{"formula": "the aqueous cleavage of the Sn-O bond of Sn(OH)-OSnOH (a cluster model of SnO) by acid hydrolysis with H3O⁺", "case": "3 further explicit waters, etchant at 1 mol/L, hydrolysis", "xc": "ωB97M-V/C-PCM//B3LYP-D4", "remark": "this method missed its lab check; includes the metal's uptake of water; the metal may hold too few waters; forms with a further bridge, which can be much lower, were left out", "Gibbs free energy of the reactant complex relative to the separated reactants at 25 °C [kJ mol⁻¹]": -125.0, "Gibbs energy ΔG of the post-reactive complex relative to the reactants at infinite separation (25 °C) [kJ mol⁻¹]": -108.6}
{"formula": "amorphous 1:3:2 indium-gallium-zinc oxide", "case": "Zn atom (bonded to 4 O; 2.32 Å from the defect) at interstitial H (charge -1; as H on metal; nearest metals Ga at 1.6 Å, Zn at 2.3 Å, Zn at 2.4 Å, Ga at 2.7 Å and Zn at 3.1 Å)", "xc": "r2SCAN meta-GGA", "remark": "not checked against measurements; a learned potential made the glass; usually not the lowest form at this charge; without the cell's charged background, about 0.2 eV higher per unit of positive charge; with the core hole its sign may differ", "initial-state Zn 1s core-level binding energy shift relative to the Zn average in the defect-free film [eV]": 0.55, "change in the atom's initial-state Zn 1s binding energy on introducing the defect [eV]": 0.37}
{"formula": "conversion of [Hf(C2H3O2)(OH)5]²⁻ and C2H4O2 to [Hf(C2H3O2)2(OH)4]²⁻ and H2O in the aqueous phase", "case": "ligand, in any protonation state: acetate", "xc": "PBE0-D3(BJ)/SMD//B3LYP-D4 with 12 explicit outer waters", "remark": "not checked against measurements, and ωB97M-V/SMD's mean absolute error on binding constants is 2.5 log units", "decimal logarithm of the equilibrium constant K at 25 °C": 4.1}
{"formula": "Ti", "sg": "P63/mmc", "case": "alternating A- and B-type close-packed steps on the (0001) surface, vicinal (0 1 -1 11), 13.8 Å terraces, step height 1 ML, no reconstruction, avg. of 2 alternating steps, avg. over Ti sites with CN = 9 for r_cut = 3.41 Å", "xc": "DFT (PBEsol)", "displacement Δz from the ideal bulk site along the outward normal of the vicinal surface [angstrom]": -0.06, "mean bond strain with respect to the bulk crystal [%]": -0.6, "occupied d-band center relative to the Fermi level [eV]": -1.10}
{"formula": "INT3 species formed when aqueous HF2⁻ cleaves the Zr-O bond of the ZrO2 cluster model Zr(OH)3-OZr(OH)3", "case": "1 further explicit water, etchant at 1 mol/L, a path on which the metal first binds the new group; at this point: with the bond whole and a new group other than water on the metal", "xc": "B3LYP-D4/C-PCM", "Zr(central)–O(leaving) bond length [angstrom]": 2.157}
{"formula": "Rh(111) (clean)", "case": "band of the rock of CH3 bonded to N (the 3rd highest in wavenumber of 3 such; one mode per cell) at the reacting site before the step NMe2* + H* → HNMe2 (earlier: HNMe2 dissociates at a bond to H), 1.0 nm² supercell", "xc": "DFT (PBEsol)", "remark": "not checked against measurements", "out-of-plane IR intensity per cell [km/mol]": 0.0}
{"formula": "amorphous Al2O3 on amorphous SiO2", "case": "O atom (bonded to 3 Al at 1.76 to 1.92 Å; 2.5 Å from the defect's centre; 3.7 Å into the amorphous Al2O3 from the other interface) at interstitial H (charge -1; 5.4 Å into the amorphous Al2O3 from the interface) in a stack", "xc": "PBEsol ΔSCF on HSE06 geometries", "remark": "atoms' shifts narrowly missed their lab check; one small model of the interface; includes a wider rearrangement of the stack; atoms move off their sites", "EB − ⟨EB⟩ for O 1s (average taken inside the amorphous Al2O3 without the defect) [eV]": -0.79, "initial-state contribution to the O 1s core-level shift relative to the mean line position inside defect-free amorphous Al2O3 [eV]": -0.71, "total minus initial-state O 1s BE shift, both measured from the mean line inside the amorphous Al2O3 with the defect absent [eV]": -0.08}
{"formula": "H_i near the HfO2/SiO2/Si0.75Ge0.25(001) interface (Si0.75Ge0.25 strained to Si)", "case": "d = 1.4 Å from interface 1 (upper Si0.75Ge0.25(001)/a-SiO2 interface) into amorphous SiO2, q = +1: 2 Si neighbours, q = -1: 1 Si neighbours", "xc": "TASK", "remark": "one site in one model; one charge is only metastable; its rebonding leaves an atom further out short of a bond; its depth differs with its charge; the same calculation in HSE06 missed its lab check", "defect transition level (+1/0) above EV of Si0.75Ge0.25 [eV]": -0.07}
{"formula": "MIM capacitor with TiN(001) electrodes, amorphous HfO2 and amorphous SiO2 dielectrics and 1.7 added O per nm²", "case": "Ti atom (bonded to 6 N at 1.72 to 2.54 Å; bonded to the added N; 0.4 Å outside the electrode's outer plane against the amorphous SiO2) at N on O's site (2.1 Å into the amorphous SiO2 from the electrode's outer plane) in a stack", "xc": "PBEsol ΔSCF on r2SCAN geometries", "remark": "atoms' shifts narrowly missed their lab check; one small model of the interface; the stack has a lower, rebuilt form", "defect-induced shift in the Ti 2p binding energy of the same atom [eV]": -0.77, "initial-state component of the Ti 2p CLS vs. the same atom in the defect-free cell [eV]": -1.33, "contribution of final-state screening to the titanium 2p XPS shift compared with the same atom without the defect [eV]": 0.56}
{"formula": "Zn3MgSe4", "sg": "P-43m", "case": "P incorporated on the Se sublattice (P(Se)), atomically ordered alloy", "xc": "DD-RSH-CAM", "remark": "this method missed its lab check on levels", "luminescence band width at 300 K for capture of an electron by the defect with charge 0 [eV]": 0.41}
{"formula": "aqueous-phase reaction of HF2⁻ with Si(SiH3)(OH)2-SiH3 (Si cluster model) that breaks the Si-Si bond", "case": "6 additional explicit water molecules, 1 M etchant, associative mechanism", "xc": "LC-ωPBE-D3(BJ)/SMD//B3LYP-D4", "remark": "this method missed its lab check; the change with temperature is unreliable", "base-10 logarithm of the per-bond Eyring rate in s⁻¹ at 80 °C and an etchant concentration of 1 mol L⁻¹": 0.4}
{"formula": "C", "sg": "Fd-3m", "case": "Ag on C's site, charge +2, spin 1/2, about C3v symmetry", "xc": "PBEsol on HSE06 geometries", "sum of Ag atomic spin populations [electrons]": 0.14, "sum of C atomic spin populations [electrons]": 0.86}
{"formula": "interstitial H atom near the interface of a SiO2 layer on Si(110)", "case": "5.2 Å into a-SiO2 from interface 2, 1 O neighbours at q = +1, 1 Si neighbours at q = -1, EF = E_VBM(Si), vs. H2 molecules", "xc": "HSE06 hybrid DFT", "remark": "one site in one model; its depth differs with its charge; not checked against measurements", "formation energy of the -1 charge state [eV]": 3.04}
{"formula": "BeO", "sg": "P63mc", "case": "hexagonal wurtzite, shear plane (10-10), shear direction [-12-10], cell otherwise free to deform", "xc": "r2SCAN meta-GGA", "change in volume when sheared to 1.4% strain [%]": 0.0, "change in volume when sheared to 3.5% strain [%]": 0.0, "change in volume when sheared to 7% strain [%]": 0.0, "change in volume when sheared to 10.5% strain [%]": 0.1, "change in volume when sheared to 14% strain [%]": 0.1, "change in volume when sheared to 17.5% strain [%]": 0.1}
{"formula": "reaction Al(C2H5)3* → Al(C2H5)2* + C2H5* on Al-terminated γ-TiAl(110) precovered with 2.9 CH3CH(CH3)O per nm²", "case": "1.37 nm² surface supercell", "xc": "RPBE//rev-vdW-DF2", "remark": "it may split as it lands; the saddle has no imaginary mode on a rigid slab; the reactant is unbound in this method, so this means little", "Ea from the adsorbed reactant [eV]": 0.29}
{"formula": "amorphous In-Ga-Zn oxide (In:Ga:Zn = 10:1:1)", "case": "O atom (neighbours In at 2.12 Å (which has 6 O), In at 2.15 Å (5 O), In at 2.20 Å (6 O), In at 2.27 Å (5 O)), defect-free, quenched sample 7, 1 eV broadening, energy scale calibrated to ZnO's measured peak", "xc": "LAK with a full core hole on r2SCAN geometries", "remark": "such values missed their lab check; a learned potential made the glass", "O K-edge onset energy (σ = 0.25 Mb) [eV]": 531.87, "O K-edge XAS centroid (528–548 eV) [eV]": 538.04, "X-ray absorption peak energy Ep (O K edge, 1st of 2 peaks) [eV]": 533.8, "O K-edge absorption peak energy (2nd of 2 peaks) [eV]": 538.9}
{"formula": "TaN(100) (cubic, clean, distorted)", "case": "Cl atom (in ClSn; bonded to Sn, and to Ta of the surface) of reacted SnCl4 (split into Cl2Sn (on Ta) and 2 × Cl (on Ta)), at a coverage of 0.65/nm²", "xc": "r2SCAN ΔSCF on r2SCAN+rVV10 geometries", "remark": "not checked against measurements; the thin slab distorts; the surface is metastable, as it has a lower form; the slab is probably too thin, so it may be 0.4 eV off; other products may be lower", "ΔBE(Cl 2p3/2) vs. Cl bonded to Sn in SnCl4(g) (adsorbate-free surface work function Φ added) [eV]": -4.15, "Cl 2p3/2 BE shift, initial-state part (adsorbate-free surface WF added, reference: Cl bonded to Sn in gas-phase SnCl4) [eV]": -1.85, "electronic relaxation part of the work-function-corrected chlorine 2p3/2 XPS shift vs. Cl attached to Sn in SnCl4 vapour (Φ of the adsorbate-free surface added) [eV]": -2.30}
{"formula": "Ge(100)-2×1 with the dangling bond of every dimer atom saturated by one H", "case": "etch step (*Ge)2(*GeH)GeH + HF(g) → (*Ge)2GeHF + *GeH2 (HF breaking the Ge-Ge dimer bond), 1.28 nm² supercell", "xc": "HSE06-D3(BJ)//r2SCAN+rVV10 with a ωB97M-V cluster correction", "remark": "not checked against measurements", "adsorption energy of the pre-reaction complex (negative if exothermic) [eV]": -0.21}
{"formula": "Cl-substituted cubic SrTiO3 (Pm-3m) ([Cl] = 1.0×10²¹ cm⁻³, 2.08% of O sites)", "case": "neutral dopants on a regular lattice, r2SCAN cell of the dopant-free crystal, SOC off", "xc": "HSE06 on r2SCAN geometries", "remark": "not checked against measurements; forms that distort the whole host were lower", "EF − E_CBM of the pure host at equal electron concentration with a homogeneous compensating background charge [eV]": 0.178}
{"formula": "substitutional Sb on the Ru site in amorphous Ru50Ti50", "case": "average over sites", "xc": "PBEsol on r2SCAN geometries", "remark": "not checked against measurements; a learned potential made the glass; some hops end in hardly any well; sites were chosen for an easy hop of the host's atom", "vacancy exchange barrier with a neighboring Ru vacancy [eV]": 0.42}
{"formula": "monoclinic HfO2", "sg": "P21/c", "case": "Ta–S defect pair (Ta(Hf)–S(O)), charge -1, spin 1, on the O site with 3 Hf at a mean 2.08 Å, about C1 symmetry, nucleus: Hf with 7 O at 2.06 to 2.25 Å, 3.32 Å from the atom with the most spin", "xc": "HSE06 hybrid DFT", "remark": "hardly checked against measurements for such a metal; the isotropic part lacks core polarization", "¹⁷⁷Hf HFC principal value Aii (lowest in magnitude) [MHz]": 5.20, "¹⁷⁷Hf HFC principal value Aii (second largest in magnitude) [MHz]": 5.48, "¹⁷⁷Hf principal hyperfine coupling constant (largest in magnitude) [MHz]": 5.68}
{"formula": "the reaction SiHCl3* → SiCl3* + H* on Co/Si-terminated CoSi(100) precovered with 13.7 Si per nm²", "case": "1.17 nm² cell", "xc": "rev-vdW-DF2", "breaking Si-H bond distance at the TS [angstrom]": 1.78, "magnitude of the imaginary vibrational wavenumber at the saddle point, slab kept rigid [1/cm]": 356, "transition-state net Bader charge of the adsorbate [e]": -0.55, "change in forward activation energy on including zero-point energy [eV]": -0.13}
{"formula": "Cu2Lu", "sg": "Imma", "xc": "RPBE", "remark": "not checked against measurements", "a-axis Drude plasma energy squared [eV²]": 36.6, "squared Drude plasma frequency (ħω_p)² along b [eV²]": 18.1, "(ħω_p,c)² [eV²]": 17.5}
{"formula": "ZnF2 (110) with one ZnF2 unit added", "case": "ligand transfer F* + Sn(acac)2 → acac* + SnF(acac), which hands acac to the added Zn atom (originally bonded to 5 F), surface unit cell of 1.65 nm²", "xc": "ωB97M-V//r2SCAN+rVV10", "remark": "r2SCAN+rVV10 missed its lab check on barriers; a higher saddle may lie on the way; a lower path may exist; the saddle covers only a later part of the step; the saddle covers only part of the step", "activation energy of the reverse reaction, measured from an intermediate [eV]": 0.40}